DFT results

| Formula | System | Method | Remark | Result |
|---|---|---|---|---|
| formation of Mo(SiCl3)Cl3 from MoCl4 and SiCl2 via gas-phase insertion | - | ωB97X-D3(BJ) | - | Mo-Cl distance (reacting bond in the first reactant) 2.22 Å; Mo-Cl Mayer bond order (reacting bond in the first reactant) 1.12; Hirshfeld charge on the Mo in the first reactant 0.61 e |
| gas-phase reaction MoCl5 + cyclo[OSiH2OSiH2OSiH2] → Mo(OSiH2OSiH2OSiH2Cl)Cl4 | second reactant: a molecular model of a siloxane ring of three Si; surface modeled: silica | ωB97X-D3(BJ) | the new group bends back onto the metal, which a surface may not allow; the bond is only partly broken in the product | Mo-Cl distance (broken bond, in the product) 2.76 Å; Mo-Cl Mayer bond order (broken bond, in the product) 0.37; Mo-O distance (new bond in the product) 1.80 Å; Mo-O Mayer bond order (new bond in the product) 1.09; Si-Cl distance (new bond in the product) 2.10 Å; Si-Cl Mayer bond order (new bond in the product) 0.95 |
| activated complex of the gas-phase reaction in which SiHCl3 silylates MoOCl4 to yield MoO(SiCl3)Cl3 and HCl | on the S = 0 spin surface | ωB97X-V | - | Mo-Cl distance (breaking bond) 2.68 Å; Mo-Cl Mayer bond order (breaking bond) 0.58; H-Si distance (breaking bond) 1.73 Å; H-Si Mayer bond order (breaking bond) 0.34; Mo-Si distance (forming bond) 2.95 Å; Mo-Si Mayer bond order (forming bond) 0.47 |
| gaseous MoCl(PMe3)2⁻ | triplet, anion of: chlorobis(trimethylphosphine)molybdenum | ωB97X-D3(BJ) | - | Mo-Cl distance 2.402 Å; shortest Mo-P distance (center to ligand) 2.233 Å; longest Mo-P distance (center to ligand) 2.326 Å; smallest Cl-Mo-P angle 122 degrees; largest Cl-Mo-P angle 150 degrees; P-Mo-P angle 88 degrees |
| reaction MoOCl3(g) + SiH3N(CH3)2(g) → MoO(N(CH3)2)Cl2(g) + SiH3Cl(g) | - | ωB97X-D3(BJ) | - | Mo-Cl distance (reacting bond in the first reactant) 2.24 Å; Mo-Cl Mayer bond order (reacting bond in the first reactant) 1.09; Hirshfeld charge on the Mo in the first reactant 0.76 e; Si-N distance (reacting bond in the second reactant) 1.72 Å; Si-N Mayer bond order (reacting bond in the second reactant) 1.11; Hirshfeld charge on the Si in the second reactant 0.34 e |
| gas-phase protolysis MoO2Cl2 + CH3CH(CH3)OH → MoO2(CH3CH(CH3)O)Cl + HCl | - | ωB97X-D3(BJ) | - | Mo-Cl distance (reacting bond in the first reactant) 2.24 Å; Mo-Cl Mayer bond order (reacting bond in the first reactant) 1.00; Hirshfeld charge on the Mo in the first reactant 0.89 e; H-O distance (reacting bond in the second reactant) 0.96 Å; H-O Mayer bond order (reacting bond in the second reactant) 0.98 |
| transition state for the gas-phase protolysis reaction MoOCl4 + HI → MoOCl3I + HCl | on the S = 0 spin surface | ωB97X-D3(BJ) | - | Mo-Cl distance (breaking bond) 2.53 Å; Mo-Cl Mayer bond order (breaking bond) 0.72; H-I distance (breaking bond) 1.70 Å; H-I Mayer bond order (breaking bond) 0.74; Mo-I distance (forming bond) 2.96 Å; Mo-I Mayer bond order (forming bond) 0.60 |
| product complex for MoCl5 + Si(NH2)4 → Mo(NH2)Cl4 + SiCl(NH2)3 in the gas phase | doublet; second reactant: a molecular model of an amino group; surface modeled: silicon nitride | ωB97X-D3(BJ) | - | Mo-Cl distance (bond that the reaction breaks) 4.15 Å; Mo-Cl Mayer bond order (bond that the reaction breaks) 0.00; Si-N distance (bond that the reaction breaks) 3.36 Å; Si-N Mayer bond order (bond that the reaction breaks) 0.03; Mo-N distance (bond that the reaction forms) 1.90 Å; Mo-N Mayer bond order (bond that the reaction forms) 1.38 |
| saddle point for the gas-phase MoO2Cl2 + Zn(C2H5)2 → MoO2(C2H5)Cl + Zn(C2H5)Cl ligand-exchange reaction | on the S = 0 spin surface | ωB97X-D3(BJ) | - | Mo-Cl distance (breaking bond) 2.29 Å; Mo-Cl Mayer bond order (breaking bond) 0.96; Zn-C distance (breaking bond) 1.99 Å; Zn-C Mayer bond order (breaking bond) 0.86; Mo-C distance (forming bond) 2.97 Å; Mo-C Mayer bond order (forming bond) 0.18 |
| pre-reaction complex in the gas-phase reaction of MoCl5 with cyclo[OSiH2OSiH2OSiH2] to give Mo(OSiH2OSiH2OSiH2Cl)Cl4 | doublet; second reactant: a molecular model of a siloxane ring of three Si; surface modeled: silica | ωB97X-D3(BJ) | - | Mo-Cl distance (bond that the reaction breaks) 2.31 Å; Mo-Cl Mayer bond order (bond that the reaction breaks) 1.08; Si-O distance (bond that the reaction breaks) 1.70 Å; Si-O Mayer bond order (bond that the reaction breaks) 0.86; Mo-O distance (bond that the reaction forms) 2.31 Å; Mo-O Mayer bond order (bond that the reaction forms) 0.23 |
| exchange reaction MoF6(g) + SiH2Cl2(g) → MoClF5(g) + SiH2ClF(g) | - | ωB97X-D3(BJ) | - | Mo-Cl distance (new bond in the first product) 2.24 Å; Mo-Cl Mayer bond order (new bond in the first product) 1.19; Hirshfeld charge on the Mo in the first product 1.06 e; Si-F distance (new bond in the second product) 1.59 Å; Si-F Mayer bond order (new bond in the second product) 1.11; Hirshfeld charge on the Si in the second product 0.44 e |
| the transition state of the gas-phase ligand exchange MoOCl4 + Zn(C2H5)2 → MoO(C2H5)Cl3 + Zn(C2H5)Cl | singlet path | ωB97X-V | - | Mo-Cl distance (breaking bond) 2.41 Å; Mo-Cl Mayer bond order (breaking bond) 0.86; Zn-C distance (breaking bond) 2.12 Å; Zn-C Mayer bond order (breaking bond) 0.50; Mo-C distance (forming bond) 2.55 Å; Mo-C Mayer bond order (forming bond) 0.52 |
| product complex (PC) for the abstraction MoOCl3(g) + H(g) → MoOCl2(g) + HCl(g) | triplet state | ωB97X-D3(BJ) | - | Mo-Cl distance (bond that the reaction breaks) 2.69 Å; Mo-Cl Mayer bond order (bond that the reaction breaks) 0.35; H-Cl distance (bond that the reaction forms) 1.29 Å; H-Cl Mayer bond order (bond that the reaction forms) 0.93 |
| gaseous MoCl2(NH2) | name: amidodichloromolybdenum | ωB97X-D3(BJ) | - | Mo-Cl distance (center to ligand) 2.272 Å; Mo-N distance 1.897 Å; Cl-Mo-Cl angle 125 degrees; Cl-Mo-N angle 118 degrees |
| pre-reactive complex in the gas-phase reaction of MoOCl4 with Si(O)(OSiH3)2 to give MoO(OSiCl(OSiH3)2)Cl3 | singlet; second reactant: a molecular model of a silanone, which is an Si=O; surface modeled: silica | ωB97X-D3(BJ) | - | Mo-Cl distance (bond that the reaction breaks) 2.50 Å; Mo-Cl Mayer bond order (bond that the reaction breaks) 0.69; Mo-O distance (bond that the reaction forms) 4.33 Å; Mo-O Mayer bond order (bond that the reaction forms) 0.00; Si-Cl distance (bond that the reaction forms) 2.24 Å; Si-Cl Mayer bond order (bond that the reaction forms) 0.62 |
| gas-phase reaction MoCl5 + Si(O)(OSiH3)2 → Mo(OSiCl(OSiH3)2)Cl4 | second reactant: a molecular model of a silanone, which is an Si=O; surface modeled: silica | ωB97X-D3(BJ) | - | Mo-Cl distance (reacting bond in the first reactant) 2.28 Å; Mo-Cl Mayer bond order (reacting bond in the first reactant) 1.13; Hirshfeld charge on the Mo in the first reactant 0.65 e |
| product complex for the gas-phase abstraction reaction MoO2Cl2 + CH3 → MoO2Cl + CH3Cl | spin doublet | ωB97X-D3(BJ) | - | Mo-Cl distance (bond that the reaction breaks) 2.47 Å; Mo-Cl Mayer bond order (bond that the reaction breaks) 0.47; C-Cl distance (bond that the reaction forms) 1.80 Å; C-Cl Mayer bond order (bond that the reaction forms) 0.89 |
| entrance-channel complex of the gas-phase MoCl4 + SiH4 → Mo(SiH3)Cl3 + HCl silylation | triplet state | ωB97X-D3(BJ) | - | Mo-Cl distance (bond that the reaction breaks) 2.23 Å; Mo-Cl Mayer bond order (bond that the reaction breaks) 1.10; H-Si distance (bond that the reaction breaks) 1.51 Å; H-Si Mayer bond order (bond that the reaction breaks) 0.69; Mo-Si distance (bond that the reaction forms) 3.17 Å; Mo-Si Mayer bond order (bond that the reaction forms) 0.19 |
| the gas-phase reaction MoOCl4 + SiF(OSiH3)3 → MoOCl3F + SiCl(OSiH3)3 | second reactant: a molecular model of a fluoride; surface modeled: silica | ωB97X-D3(BJ) | - | Mo-Cl distance (reacting bond in the first reactant) 2.27 Å; Mo-Cl Mayer bond order (reacting bond in the first reactant) 1.09; Hirshfeld charge on the Mo in the first reactant 0.82 e; Si-F distance (reacting bond in the second reactant) 1.58 Å; Si-F Mayer bond order (reacting bond in the second reactant) 1.22; Hirshfeld charge on the Si at the reaction site in the second reactant 0.63 e |
| gas-phase reaction MoCl5 + SiH(OSiH3)3 → Mo(Si(OSiH3)3)Cl4 + HCl | second reactant: a molecular model of a hydride; surface modeled: silica | ωB97X-D3(BJ) | - | Mo-Cl distance (reacting bond in the first reactant) 2.28 Å; Mo-Cl Mayer bond order (reacting bond in the first reactant) 1.13; Hirshfeld charge on the Mo in the first reactant 0.65 e; H-Si distance (reacting bond in the second reactant) 1.47 Å; H-Si Mayer bond order (reacting bond in the second reactant) 0.97 |
| exit-channel complex of the gas-phase MoO2Cl2 + Al(C2H5)3 → MoO2(C2H5)Cl + Al(C2H5)2Cl ligand exchange | calculated as a singlet | ωB97X-D3(BJ) | - | Mo-Cl distance (bond that the reaction breaks) 2.71 Å; Mo-Cl Mayer bond order (bond that the reaction breaks) 0.49; Al-C distance (bond that the reaction breaks) 4.07 Å; Al-C Mayer bond order (bond that the reaction breaks) 0.00; Mo-C distance (bond that the reaction forms) 2.09 Å; Mo-C Mayer bond order (bond that the reaction forms) 1.08 |
| the gas-phase abstraction MoO2Cl2 + SiH3 → MoO2Cl + SiH3Cl | - | ωB97X-D3(BJ) | - | Mo-Cl distance (reacting bond in the first reactant) 2.24 Å; Mo-Cl Mayer bond order (reacting bond in the first reactant) 1.00; Hirshfeld charge on the Mo in the first reactant 0.89 e |
| gas-phase proton-transfer reaction MoO2Cl2 + CH3OH → MoO2(CH3O)Cl + HCl | - | ωB97X-D3(BJ) | - | Mo-Cl distance (reacting bond in the first reactant) 2.24 Å; Mo-Cl Mayer bond order (reacting bond in the first reactant) 1.00; Hirshfeld charge on the Mo in the first reactant 0.89 e; H-O distance (reacting bond in the second reactant) 0.96 Å; H-O Mayer bond order (reacting bond in the second reactant) 0.98 |
| gaseous MoCl(CO)2⁺ | triplet, cation of: dicarbonylchloromolybdenum | ωB97X-D3(BJ) | a ground state's spin is unsure | Mo-Cl distance 2.190 Å; Mo-C distance (center to ligand) 2.011 Å; C-Mo-C angle 89 degrees; C-Mo-Cl angle 98 degrees |
| exchange reaction MoOCl4(g) + AlI3(g) → MoOCl3I(g) + AlClI2(g) | - | ωB97X-D3(BJ) | - | Mo-Cl distance (reacting bond in the first reactant) 2.27 Å; Mo-Cl Mayer bond order (reacting bond in the first reactant) 1.09; Hirshfeld charge on the Mo in the first reactant 0.82 e; Al-I distance (reacting bond in the second reactant) 2.43 Å; Al-I Mayer bond order (reacting bond in the second reactant) 1.29; Hirshfeld charge on the Al in the second reactant 0.35 e |
| gaseous MoCl2(CO)⁺ | quartet, cation of: carbonyldichloromolybdenum | ωB97X-D3(BJ) | - | Mo-Cl distance (center to ligand) 2.190 Å; Mo-C distance 2.118 Å; C-Mo-Cl angle 100 degrees; Cl-Mo-Cl angle 122 degrees |
| the gas-phase abstraction MoCl4 + CH3 → MoCl3 + CH3Cl | - | ωB97X-D3(BJ) | - | Mo-Cl distance (reacting bond in the first reactant) 2.22 Å; Mo-Cl Mayer bond order (reacting bond in the first reactant) 1.12; Hirshfeld charge on the Mo in the first reactant 0.61 e |
| the gas-phase silylation MoO2Cl2 + SiHCl3 → MoO2(SiCl3)Cl + HCl | - | ωB97X-D3(BJ) | - | Mo-Cl distance (reacting bond in the first reactant) 2.24 Å; Mo-Cl Mayer bond order (reacting bond in the first reactant) 1.00; Hirshfeld charge on the Mo in the first reactant 0.89 e; H-Si distance (reacting bond in the second reactant) 1.47 Å; H-Si Mayer bond order (reacting bond in the second reactant) 0.94 |
| the gas-phase silylation MoOCl3 + SiHCl3 → MoO(SiCl3)Cl2 + HCl | - | ωB97X-D3(BJ) | - | Mo-Cl distance (reacting bond in the first reactant) 2.24 Å; Mo-Cl Mayer bond order (reacting bond in the first reactant) 1.09; Hirshfeld charge on the Mo in the first reactant 0.76 e; H-Si distance (reacting bond in the second reactant) 1.47 Å; H-Si Mayer bond order (reacting bond in the second reactant) 0.94 |
| gaseous MoCl2(PMe3)2 | name: dichlorobis(trimethylphosphine)molybdenum | ωB97X-D3(BJ) | a ground state's spin is unsure | Mo-Cl distance (center to ligand) 2.399 Å; Mo-P distance (center to ligand) 2.527 Å; Cl-Mo-Cl angle 180 degrees; smallest Cl-Mo-P angle 87 degrees; largest Cl-Mo-P angle 93 degrees; P-Mo-P angle 180 degrees |
| exchange reaction MoO2Cl2(g) + AlI3(g) → MoO2ClI(g) + AlClI2(g) | - | ωB97X-D3(BJ) | - | Mo-Cl distance (reacting bond in the first reactant) 2.24 Å; Mo-Cl Mayer bond order (reacting bond in the first reactant) 1.00; Hirshfeld charge on the Mo in the first reactant 0.89 e; Al-I distance (reacting bond in the second reactant) 2.43 Å; Al-I Mayer bond order (reacting bond in the second reactant) 1.29; Hirshfeld charge on the Al in the second reactant 0.35 e |
| gas-phase proton-transfer reaction MoO2I2 + HCl → MoO2ClI + HI | - | ωB97X-D3(BJ) | - | Mo-Cl distance (new bond in the first product) 2.24 Å; Mo-Cl Mayer bond order (new bond in the first product) 1.00; Hirshfeld charge on the Mo in the first product 0.82 e; H-I distance (new bond in the second product) 1.61 Å; H-I Mayer bond order (new bond in the second product) 0.99 |